Calculated properties

BiSbSeTe2, sheet, two layers, parallel, Te over Bi by PBE+D3 (remark: doubtful) -> ionisation energy 5.78 eV
GeC (germanium carbide), sheet, two layers, turned 180°, C over C by revTPSS -> ionisation energy 4.68 eV
WSSe, sheet, two layers, parallel, Se over a hollow by HSE06@PBE (remark: doubtful) -> ionisation energy 5.81 eV
InGaO₂ (indium gallium oxide), sheet, two layers, parallel, O over O by PBE+D3(BJ) (remark: doubtful) -> ionisation energy 7.36 eV
Bi₂Se₂Te, sheet, two layers, turned 180°, Se over Se by DFT-r2SCAN -> ionisation energy 5.98 eV
SnS2, sheet, two layers, parallel, S over a deeper S by HSEsol -> ionisation energy 7.35 eV
WSeTe, sheet, two layers, turned 180°, Se over a hollow by DFT (LDA) (remark: doubtful) -> ionisation energy 4.21 eV
InSbSeTe₂, sheet by DFT-r2SCAN (remark: doubtful) -> ionisation energy 5.61 eV
HfSe2, sheet by DFT-PBE -> ionisation energy 5.51 eV
PbSe (lead(II) selenide), sheet, two layers, parallel, Pb over Se by DFT (LDA) (remark: doubtful) -> ionisation energy 6.36 eV
MoS₂ (molybdenum(IV) sulfide), sheet, two layers, turned 180°, S over Mo by DFT-HSE06 -> ionisation energy 5.87 eV
InGaTe₂ (indium gallium telluride), sheet, two layers, turned 180°, Te over a hollow by HSE06@PBE (remark: doubtful) -> ionisation energy 5.19 eV